Al2 Au7 Zn1 (No. 139) / DFT-r2SCAN / reflectance (450 nm): 72 % / reflectance (550 nm): 82 % / reflectance (633 nm): 86 % / reflectance (650 nm): 87 %
SrCd (Pm-3m) / DFT-r2SCAN / reflectance (450 nm): 59 % / reflectance (550 nm): 60 % / reflectance (633 nm): 58 % / reflectance (650 nm): 57 %
Pt4 Rh1 Sc5 (No. 123) / DFT-r2SCAN / reflectance (450 nm): 18 % / reflectance (550 nm): 56 % / reflectance (633 nm): 65 % / reflectance (650 nm): 66 %
B1 Ir2 Ni1 Sc1 (No. 123) / DFT-r2SCAN / reflectance (450 nm): 50 % / reflectance (550 nm): 54 % / reflectance (633 nm): 56 % / reflectance (650 nm): 56 %
YIrGe2 (Immm) / DFT-r2SCAN / reflectance (450 nm): 44 % / reflectance (550 nm): 43 % / reflectance (633 nm): 42 % / reflectance (650 nm): 41 %
Si3 Tc5 (No. 140) / DFT-r2SCAN / reflectance (450 nm): 53 % / reflectance (550 nm): 53 % / reflectance (633 nm): 56 % / reflectance (650 nm): 56 %
La1 Ni2 Sn2 (No. 129) / DFT-r2SCAN / reflectance (450 nm): 40 % / reflectance (550 nm): 43 % / reflectance (633 nm): 48 % / reflectance (650 nm): 48 %
Ag4 F2 S1 (No. 10) / DFT-r2SCAN / reflectance (450 nm): 23 % / reflectance (550 nm): 21 % / reflectance (633 nm): 21 % / reflectance (650 nm): 21 %
Au1 La2 Zn16 (No. 160) / DFT-r2SCAN / reflectance (450 nm): 67 % / reflectance (550 nm): 66 % / reflectance (633 nm): 64 % / reflectance (650 nm): 64 %
Y2Al3Si2 (C2/m) / DFT-r2SCAN / reflectance (450 nm): 58 % / reflectance (550 nm): 57 % / reflectance (633 nm): 57 % / reflectance (650 nm): 57 %
Ag1 La1 Zn1 (No. 12) / DFT-r2SCAN / reflectance (450 nm): 52 % / reflectance (550 nm): 64 % / reflectance (633 nm): 67 % / reflectance (650 nm): 67 %
Cs2 Hg1 I1 (No. 63) / r²SCAN+rVV10 / reflectance (450 nm): 8 % / reflectance (550 nm): 9 % / reflectance (633 nm): 12 % / reflectance (650 nm): 13 %